DFT results

According to rev-vdW-DF2, I substituting for one Ru atom at a depth of 0.7 Å in Ru(10-10) (I relaxes off the site) has a height of I above the clean surface's top atoms of 1.19 Å, a displacement of I from the lattice site of 1.87 Å, a distance from I to the nearest Ru of 2.81 Å, a Bader charge of I of -0.13 e and a largest displacement of a host atom of 0.05 Å.